Simulation summary

ωB97M(2)//PBE0-D3(BJ) predicts that the gas-phase reaction ScH3 + NH3 → ScH2(NH2) + H2 (remark: not checked against measurements; the reactants first form a complex; the barrier from the reactants' complex may be much higher) has a one-step enthalpic barrier at 298 K, measured from the isolated reactants of -76.3 kJ mol⁻¹. rev-vdW-DF2 gives the CH$_3$C + O → CH$_2$C + OH reaction with all species adsorbed on Co(0001) (remark: this method missed its lab check) an E$_a$ relative to separately adsorbed reactants of 1.34 eV. r2SCAN meta-GGA predicts that Ru5 Si3 (space group #55) (r2SCAN structure, axes c < a < b) has a specific Sharvin conductance, (001) plane of 0.617 ×10¹⁵ S/m², a specific Sharvin conductance, (100) plane of 0.408 ×10¹⁵ S/m², a specific Sharvin conductance, (010) plane of 0.375 ×10¹⁵ S/m², a specific Sharvin conductance, (110) plane of 0.397 ×10¹⁵ S/m², a specific Sharvin conductance, (101) plane of 0.570 ×10¹⁵ S/m² and a specific Sharvin conductance, (011) plane of 0.594 ×10¹⁵ S/m². transition-state theory on ωB97M-V//PBE0-D3(BJ) gives the gas-phase reaction Sc(NHMe)3 → ScH(NHMe)2 + HN=CH2 (remark: not checked against measurements; the saddle lies below the separated products) a log10 of the high-pressure-limit rate constant in s⁻¹ at 200 °C of -4.5, a log10 of the high-pressure-limit rate constant in s⁻¹ at 300 °C of -0.5 and a log10 of the high-pressure-limit rate constant in s⁻¹ at 400 °C of 2.3. B2GP-PLYP-D3(BJ)//ωB97X-D3(BJ) predicts that the gas-phase dissociative electron attachment e⁻ + HfCp2 → HfCp⁻ + Cp (remark: not checked against measurements; a ground state's spin is unsure; spin-contaminated) has a reaction threshold energy from thermochemistry at 0 K of 4.48 eV. transition-state theory on optB88-vdW//r2SCAN+rVV10 (no better than guessing on published processes) gives the initial uptake of (2,4-dimethylpentadienyl)(ethylcyclopentadienyl)ruthenium with no inhibitor on clean Ru(0001) vs. amorphous Al$_2$O$_3$ with 7.2 OH/nm² (precursor at 10 Pa) (remark: r2SCAN+rVV10 missed its lab check on sticking probabilities; first steps on ideal surfaces, not a film's selectivity; one patch of a glass that a learned potential made; the limits are for a further step that takes 1 s or no time; the slab has a lower form; this approach missed its lab check on selectivity; uptake on Ru(0001) may be too high) a lower bound on the base-10 logarithm of the uptake rate on Ru(0001) relative to Al$_2$O$_3$ at 150 °C of 0.0 and an orders of magnitude by which uptake on Ru(0001) is faster than on Al$_2$O$_3$ at 150 °C, upper limit of 5.5. r2SCAN on PBEsol geometries predicts that Ta$_{54}$C$_{36}$N$_{10}$ in amorphous form (melt-quenched) (remark: some light atoms bonded to each other; one sample is partly crystalline; a learned potential made the glass) has a DOS at the Fermi level of 0.33 states/(eV atom). r2SCAN ΔSCF on r2SCAN+rVV10 geometries gives a C atom (in C5H8O2; bonded to O and 2 C) of reacted acetylacetone (enol) (inserted into a surface Ge-Si bond) on dimer-reconstructed Si$_{0.5}$Ge$_{0.5}$(100) bearing OH on Si and H on Ge in all dimers, in an alternating left-right pattern along the row (coverage 0.82 per nm²) (remark: not checked against measurements; one random arrangement of the alloy; other products may be lower; less sure, as electrons probably drifted into a level that the hole pulls down) a C 1s binding energy shift vs. gas-phase acetylacetone (reference C bonded to O and 2 C, bond lengths to non-H atoms 1.31, 1.38 and 1.49 Å) of -2.22 eV and a final-state (screening) part of the C 1s shift (relative to C bonded to O and 2 C in gaseous Hacac, 1.31, 1.38 and 1.49 Å from its heavy neighbours) of -1.70 eV. r2SCAN meta-GGA predicts that Al replacing Sc at the coincidence interface between Al$_3$Sc(111) and Ti(0001) (one antisite atom per 0.87 nm², matched at 1:4 surface cells, rotated by 0°, Ti strained by -1.6% and -1.6%) (remark: not checked against measurements; an idealized interface, with no sites tried inside the Ti; the conductor would break within itself first) has a free-surface segregation energy from a substitutional site in bulk Al3Sc (negative if bound) (antisite atom on the Ti fracture surface) of -0.12 eV. LAK on r2SCAN geometries gives the P42/mnm phase of SnO$_2$ in which silicon substitutes for 3.12% of the tin atoms (8.6×10²⁰ dopants per cm³) (periodic array of neutral dopants, at the undoped r2SCAN lattice, no spin-orbit coupling) (remark: not checked against measurements) an rms electron–impurity matrix element times supercell volume at momentum transfer 0.66 Å⁻¹, 1.28 eV from the band edge of 21 eV Å³. r2SCAN meta-GGA predicts that an In atom (bonded to 5 O; 3.18 Å from the defect) at an O vacancy holding two H (charge 0; as two H on metals; the missing O was bonded to 1 In and 3 Zn; nearest metals Zn at 1.9 Å, Zn at 2.1 Å, Zn at 2.2 Å, In at 2.3 Å and Zn at 3.0 Å) in amorphous In-Zn oxide (In:Zn = 1:3) (remark: such values missed their lab check, which had only other elements; a learned potential made the glass) has a ¹¹⁵In quadrupolar coupling constant C_Q of 287 MHz and a quadrupole asymmetry parameter η of 0.45. vdW-DF2 gives MeOH adsorbed on Ru(0001), with a full layer of H in fcc hollows (coverage 0.99 per nm², intact) (remark: not checked against measurements) a binding energy to the surface (negative if bound) of -0.24 eV. RPBE//rev-vdW-DF2 predicts that EtCp(ads) + O(ads) → cyclo[C(CHCH$_3$)CHCHCHCH](ads) + OH(ads) on Mo(110) (remark: not checked against measurements) has a Δ$_r$E for separately adsorbed species of 0.85 eV. rev-vdW-DF2 predicts that the reaction SiC* → C* + Si* on Si-terminated PtSi(011) (axes b < a < c) (remark: not checked against measurements) has a Δ$_r$E for separately adsorbed species of 0.85 eV. one-shot HSE06 on r2SCAN+rVV10 orbitals and geometries gives a freestanding GaN thin film with (11$\bar{2}$0) orientation and 10 cation layers derived from the wurtzite structure (P63mc) (in-plane lattice relaxed, with areas as cut, bare) (remark: this method missed its lab check; the k-mesh can miss a band edge) an ionisation energy I from bulk E$_v$ (mean of top and bottom faces) of 6.63 eV. HSE06 on r2SCAN geometries gives a Ga atom (bonded to 4 O; 3.66 Å from the defect) at an O vacancy holding one H (charge -1; as H on metal; the missing O was bonded to 3 Ga; nearest metals Ga at 1.5 Å, Ga at 1.7 Å, Ga at 2.2 Å, Ga at 2.9 Å and Ga at 3.4 Å) in amorphous Ga2O3 (remark: such values missed their lab check; a learned potential made the glass; metals trap two of the electrons, and in HSE06 such forms are almost never as stable as charge +1; includes a lasting rearrangement of the glass) a quadrupole interaction constant C_Q of the ⁷¹Ga nucleus of -11.8 MHz. harmonic transition-state theory on optB88-vdW//rev-vdW-DF2 gives the reaction SiCH3* → CH3* + Si* on Si-terminated IrSi(011) (axes b < a < c) (remark: the same calculation in rev-vdW-DF2 missed its lab check on barriers) a decadic logarithm of the forward rate coefficient in s⁻¹ at 200 °C of 0.2, a decadic logarithm of the forward rate coefficient in s⁻¹ at 300 °C of 2.3, a decadic logarithm of the forward rate coefficient in s⁻¹ at 400 °C of 3.8 and a log10 of the site-normalized backward rate constant in s⁻¹ at unit coverages, 300 °C of 1.5. r2SCAN+rVV10 predicts that wurtzite AlN with Gd on 41.7% of the cation sites (stress-free, one quasi-random Al28Gd20N48 cell) (remark: this method missed its lab check) has a square of the thickness-mode electromechanical coupling factor k$_t$ of 12.0 %. r2SCAN+rVV10 gives the reaction C=C + H2O → C(OH)-CH of one molecule with one C=C bond in hydrogenated amorphous carbon (a-C:H) with 36% H (modelled as C96H54) (at one 1.37 Å bond picked for a low product, with the attacked C bonded to 1 H and 2 C, and the double bond's other C to 3 C at angles of 108° and 127° to the bond, in the product) (remark: the glass is a bond-switching model) a partial charge of the attacked carbon from Bader analysis of 0.55 e, a Bader charge of the double bond's other C of -0.02 e, a Bader charge on the O atom of the molecule of -1.20 e and a transferred-H Bader charge of 0.05 e. B2GP-PLYP-D3(BJ)//ωB97X-D3(BJ) gives the CF$_3$OCF$_2$ + F channel of gas-phase CF$_3$OCF$_3$ dissociation (parent molecule: bis(trifluoromethyl) ether) (remark: not checked against measurements) a bond dissociation energy at 0 K of 5.26 eV. rev-vdW-DF2 gives Co(CO)$_3$(NO) on Ir(111) precovered with 0.25 ML O in fcc sites, (2×2) cell (coverage 0.98 per nm², intact) (remark: not checked against measurements; partly dissociated, with a bond stretched by over 18%; at best metastable, as a reacted form is lower in r2SCAN+rVV10) a binding energy to the surface (negative if bound) of -1.70 eV. rev-vdW-DF2 predicts that SiN(CH$_3$)$_2$ adsorbed on the Si-terminated TiSi(210) surface (b < c < a) has a q$_{Bader}$(ads) of -0.33 e, a Δφ on adsorption at 0.97 nm² per adsorbate of -0.55 eV and a highest harmonic vibrational frequency of the adsorbate of 3026 cm-1. r2SCAN+rVV10 gives wurtzite GaN doped with 4.17% Er on the cation sites (stress-free, one quasi-random Ga46Er2N48 cell) a unit-cell volume per cation site of 23.05 Å^3, a c/a lattice parameter ratio of 1.624 and a mean wurtzite u value of 0.3775. DFT-LDA gives Hf$_{0.5}$Zr$_{0.5}$O$_2$:(Sc,Ta) in the polar Pca2₁ phase, on 12.5% and 12.5% of cation sites respectively (stress-free, one quasi-random Hf12Zr12Sc4Ta4O64 cell, uniform polarization reversal with the polar and spacer layers swapping roles) (remark: not checked against measurements) an energy offset of the reversed-polarization state from the starting state, without dopant migration of 1.0 meV per formula unit and a spontaneous polarization P$_s$ (half the switched charge along c) of 57.5 μC cm⁻². CCSD(T)//ωB97X-D3(BJ) predicts that the gas-phase ion-pair formation e⁻ + GaMe2(CF3) → GaMe2⁺ + CF3⁻ + e⁻ (remark: not checked against measurements) has a reaction threshold energy from thermochemistry at 0 K of 7.55 eV. HSE06 on r2SCAN geometries predicts that an O atom (neighbours Zn at 1.92 Å (which has 4 O), In at 2.20 Å (6 O), In at 2.24 Å (6 O), In at 2.24 Å (6 O); 2.43 Å from the defect) at interstitial H (charge 0; as H on metal; nearest metals Zn at 1.8 Å, Zn at 1.8 Å, In at 3.6 Å, In at 3.6 Å and Zn at 3.6 Å) in amorphous oxide of In and Zn in the atomic ratio 1:1 (remark: a learned potential made the glass; this form is never the stable one in HSE06) has an isotropic ¹⁷O hyperfine constant a$_{iso}$ of -39.7 MHz, a ¹⁷O hyperfine principal value (smallest in magnitude) of -22.3 MHz, a principal value of A(¹⁷O) with the second-largest magnitude of -22.5 MHz and a ¹⁷O hyperfine coupling A$_{zz}$ (largest-magnitude principal value) of -74.4 MHz. a mean-field microkinetic model on rev-vdW-DF2 (worse than guessing on published processes) predicts that thermal ALD of Al3Ti on Al-terminated Al3Ti(110) from Ti(N(CH3)2)3Cp, then AlCl3, then H2 (doses: 10 Pa for 2 s then 100 Pa for 10 s then 100 Pa for 10 s, with 5 s purges) (remark: this model missed its lab check; the model has no sink for the precursor's carbon, so any that stays limits growth; saturation is unsure, as dense layers rebuild the surface; etching, with solid TiC favoured; that may be false, as this functional puts deposition too far uphill) has a net Al loading per cycle at T = 300 °C of -1.8 atoms/nm² and a net Ti loading per cycle at T = 300 °C of -0.60 atoms/nm². CCSD(T)//PBE0-D3(BJ) predicts that the gas-phase reaction Si(CH3)3(OH) → Si(CH3)2(O) + CH4 (remark: the same calculation in ωB97M-V missed its lab check on main-group barriers) has an enthalpy barrier at 298 K for one step of 265.7 kJ mol⁻¹. rev-vdW-DF2 predicts that the reaction H2O* + Cl* → HCl* + OH* on Ni/Si-terminated NiSi(111) (remark: not checked against measurements) has a Δ$_r$E for separately adsorbed species of 0.49 eV. HSE06 on r2SCAN+rVV10 geometries gives Ce in place of Hf at the 180° domain wall on (100) in polar orthorhombic (Pca21) HfO2 (with the tetragonal pattern kept and the polar layers in register, charge 0, defect at (0, 0, 0) of the non-polar parent's cell, one defect per 51 Å² of wall, wall moving with oxygen staying in its cation tetrahedron) (remark: not checked against measurements; the fixed cell favours places midway through a step; depends on the cell's width) a barrier to the wall stepping through the defect in the more favorable direction of 0.081 eV, an activation energy of the single wall step that crosses the defect, taken in the harder direction of 0.082 eV, an E$_a$ for domain-wall motion past the defect (overall, easy direction) of 0.427 eV and a maximum cumulative energy rise as the domain wall passes the defect, harder direction of 0.431 eV. r2SCAN+rVV10 gives NH3 adsorbed on Si(111), with one OH on each top Si atom (coverage 0.87 per nm², intact) (remark: an idealized termination) an E$_{def}$,surf of 0.19 eV, a ΔE$_{def}$ of the adsorbate of 0.00 eV, an adsorbate-surface interaction energy E$_{int}$ at the adsorbed geometry of -0.93 eV, a nonlocal vdW term of the adsorption energy of -0.11 eV, a ΔZPE of adsorption of 0.11 eV and a highest harmonic wavenumber of the adsorbate of 3591 cm-1. harmonic free energies on RPBE//rev-vdW-DF2 predicts that atomic Zn adlayer on Cu(111) (0.9 nm² cell) (remark: not checked against measurements; rough, and ignores reactions) has an equilibrium coverage (200 °C, under 10 Pa of Zn) of 0.0 per nm², an equilibrium coverage (300 °C, under 10 Pa of Zn) of 0.0 per nm² and an equilibrium coverage (400 °C, under 10 Pa of Zn) of 0.0 per nm².